DFT results

| Compound | Symmetry | System | Theory | Remark | Result |
|---|---|---|---|---|---|
| AlLa | Cmcm, orthorhombic | substitutional Cd impurity at the Al site (10-fold site), substituted fraction x = 1/16 | r2SCAN+SOC | doubtful: it includes the strain energy of another functional's geometry | energy of substitution 0.37 eV |
| CuZn2P2O8 | P-1 | (001) surface, 18.4 Å film | DFT (PBEsol) | - | magnetic moment 0.08 μB per atom |
| HgGa4As4S | R3m | - | DFT (PBEsol) | - | formation enthalpy -0.30 eV atom⁻¹ |
| 1T-niobium diselenide | - | substitutional Zr impurity at the Nb site, 11.1% Zr doping | rVV10 | - | N(E) within ~0.4 eV of EF 0.565 states/eV per atom |
| Hf2Te3 | R-3, rhombohedral | (11-20) slab, 10.3 Å thick layer | vdW-DF-cx | - | work function Φ 4.45 eV |
| 2H-copper aluminum oxide | - | substitutional In impurity at the Cu site, substituted fraction x = 1/8 | DFT (PBEsol) | - | energy of substitution 0.83 eV |
| Hf3N | P6_322, hexagonal | (11-20) slab, 5.5 Å thick layer | HSE06 hybrid DFT | - | calculated bandgap energy 0.00 eV |
| Zn3N2 | Ia-3 | As substituting for N (site 2 of 2), 1 in 16 | optB88-vdW | doubtful: it includes the strain energy of another functional's geometry | energy of substitution 1.80 eV |
| CoHfAs | Pnma, orthorhombic | - | mBEEF | doubtful: it includes the strain energy of another functional's geometry | formation enthalpy -0.85 eV atom⁻¹ |
| Ba2GaAl | R3m | neutral Ga vacancy, 28-atom cell, from the pure elements | MACE-MPA-0 (machine-learned potential) | - | E_form 1.87 eV |
| InPt7 | Fm-3m, cubic | substitutional Sn impurity at the In site, substituted fraction x = 1/4 | HSE06 hybrid DFT | doubtful | energy of substitution 0.06 eV |
| La2H5 | I41/amd | (110) surface, 9.7 Å film | DFT-LDA | - | N(E) within ~0.2 eV of EF 0.265 states/eV per atom |
| TlOsOCl4 | C2/m, monoclinic | 2D sheet, layer count 1 | rVV10 | - | formation enthalpy -0.89 eV atom⁻¹ |
| Bi2PbS4 | R-3m, rhombohedral | 2D sheet, layer count 1 | r2SCAN+rVV10 | - | ionisation energy 6.58 eV |
| Ga2Al2Mn3YO12 | C2/m, monoclinic | - | r2SCAN meta-GGA | not the ground state | magnetic moment 0.60 μB per atom |
| Sn2LiNaBr6 | R3, rhombohedral | substitutional Bi impurity at the Sn site (site 1 of 2), substituted fraction x = 1/6 | r2SCAN+rVV10 | - | total magnetization of the cell 1 μ_B; maximum site-projected spin moment 0.415 μ_B |
| HfNb4N5 | I4/m | (100) surface, 7.0 Å film | HISS | - | calculated bandgap energy 0.00 eV |
| ullmannite-type IrSbSe | - | substitutional Fe impurity at the Ir site, substituted fraction x = 1/8 | r2SCAN meta-GGA | - | a-axis length 6.219 Å; ⟨dNN⟩ (dopant site, 6-fold coordination) 2.552 Å; atomic volume change ΔΩ/Ω0 -0.544 % |
| GaInBAs3 | Imm2, orthorhombic | substitutional Sn impurity at the In site, substituted fraction x = 1/5 | MACE-MPA-0 (machine-learned potential) | - | energy of substitution 0.33 eV |
| B1 scandium monosulfide | - | - | r2SCAN+rVV10 | - | N(E) within ~0.4 eV of EF 0.523 states/eV per atom |
| In2Sb4O8BrCl | I4/mmm, tetragonal | - | revTPSS | - | formation enthalpy -1.40 eV atom⁻¹ |
| RhPt5 | P4/mmm | (110) surface, 3.9 Å film | r2SCAN meta-GGA | - | work function Φ 5.73 eV |
| Al2In3P2As3 | Imm2, orthorhombic | neutral As self-interstitial, 30 atoms per supercell | WC | - | calculated energy gap between occupied and unoccupied states 0.000 eV |
| Y4CNSe2 | P2/m, monoclinic | substitutional B impurity at the N site, substituted fraction x = 1/4 | DFT (PBEsol) | - | N(E) within ~0.4 eV of EF 0.199 states/eV per atom |